{"formula": "NaLi3ScNbN4", "sg": "Pm", "xc": "PBEsol", "electron effective mass [electron masses]": 0.46}
{"formula": "Hf2TiZrS8", "sg": "P2/m, no. 10", "xc": "PBE+rVV10L", "remark": "doubtful", "electron effective mass [electron masses]": 0.58}